Simulation summary

isolated system of one neutral krypton atom and one neutral lead atom, b = 0 trajectory on the lowest electronic state found, as a function of relative translational energy
functional: scalar-relativistic ωB97M-V
remark: not checked against measurements
distance of closest approach (at 300 eV): 0.977 Å
distance of closest approach (at 1000 eV): 0.723 Å
distance of closest approach (at 3000 eV): 0.524 Å

ZrO2, tetragonal, S.G. P42/nmc, on a (001) polar-phase template at -1% epitaxial strain, each phase in its own minimum-energy orientation
functional: DFT-LDA
remark: the same calculation in r2SCAN+rVV10 missed its lab check
energy relative to the polar Pca21 film: 9.9 meV per formula unit

alpha-Al2O3, As_Al defect, charge +1, spin 1/2, about C3 symmetry, nucleus: O with 4 Al at 1.86 to 1.98 Å, 4.17 Å from the atom with the most spin, mean of 3 alike
functional: HSE
remark: this charge is never the stable one
net p spin on the atom (in its PAW sphere): 0.005 electrons

reaction CCHCHCHC* + O* → CCHCHCC* + OH* on the Ir(211) surface
functional: rev-vdW-DF2
remark: not checked against measurements
reaction energy (each species adsorbed separately): 0.27 eV

isolated system of one neutral manganese atom and one neutral cobalt atom, most stable electronic state found, E = 0 for the dissociated atoms
functional: scalar-relativistic MP2
remark: not checked against measurements; less sure, as one determinant describes the pair poorly; far from CCSD(T), as second order isn't enough
interaction energy (1.4 Å apart): -0.846 eV
interaction energy (1.5 Å apart): -0.776 eV
interaction energy (1.6 Å apart): 0.413 eV

free-standing monolayer TiS3
functional: dielectric-dependent range-separated hybrid r²SCAN
theoretical band gap: 1.51 eV

a-InGaZnO4 obtained at a quenching rate of 3 K ps⁻¹, O atom (neighbours Ga at 1.88 Å (which has 5 O), Zn at 1.96 Å (4 O), Zn at 2.02 Å (4 O), In at 2.23 Å (6 O)), defect-free, melt-quenched sample 1, broadened by 1 eV, energy scale aligned to the experimental peak of ZnO
functional: r²SCAN with a full core hole
remark: such values missed their lab check; a learned potential made the glass
onset of the O K-edge absorption (where the cross-section reaches 0.25 Mb): 532.91 eV
centroid of the O K-edge absorption (over 528 to 548 eV): 538.55 eV
peak energy of the O K-edge absorption (1st of 3 peaks): 534.7 eV
peak energy of the O K-edge absorption (2nd of 3 peaks): 537.8 eV
peak energy of the O K-edge absorption (3rd of 3 peaks): 545.9 eV

a (110) superlattice of rock-salt MgO and CaO, 1 and 1 cation planes in turn, stress-free
functional: DFT-LDA
remark: not checked against measurements
energy relative to 0.5 rock-salt MgO + 0.5 rock-salt CaO: 314.5 meV per formula unit

Pbcn-phase HfO2 with Ti substituting 12.5% of the cations, relaxed lattice parameters and positions (zero stress), one Hf28Ti4O64 SQS, no configurational averaging
functional: r²SCAN+rVV10
effective coordination number of Ti: 5.6
mean bond length of Ti: 1.967 Å
effective coordination number of Hf: 5.8
mean bond length of Hf: 2.077 Å
effective coordination number of O: 2.9
mean bond length of O: 2.060 Å

low quartz (SiO2), (B_Si–B_Si) defect complex, minimum-energy configuration at every charge state
functional: DD-r²SCAN
remark: the supercell may bias an open shell's anisotropy; not checked against measurements
slope of the formation energy with tensile biaxial strain in the (001) plane (charge -1, Fermi level at the valence band top): 91 meV/%
slope of the formation energy with tensile strain under uniaxial stress along [100] (charge -1, Fermi level at the valence band top, minimum over orientations): 27 meV/%
slope of the formation energy with tensile strain under uniaxial stress along [100] (charge -1, Fermi level at the valence band top, maximum over orientations): 50 meV/%

oxygen vacancy near the interface of silicon (001) with Al2O3, Al2O3/Si(001) interface 1 (upper Si face), 5.4 Å into the a-Al2O3, site coordinated by 4 Al
functional: HISS
remark: one site in one model; not converged with the cell's size; a lower structure may be missing; the same calculation in HSE06 missed its lab check
effective correlation energy U (charge +1): -1.23 eV

gaseous ZrF3(OH), name: trifluoro(hydroxo)zirconium
functional: ωB97M-V//ωB97X-D3(BJ)
O 2p share of the orbital emptied by vertical ionization: 86 %
F 2p share of the orbital emptied by vertical ionization: 9 %
Zr 4d share of the orbital emptied by vertical ionization: 4 %
root-mean-square radius of the orbital emptied by vertical ionization: 1.2 Å